{"formula": "WTi", "sg": "#221", "xc": "LAK", "density of states within about 0.4 eV of the Fermi energy [states/eV per atom]": 1.425}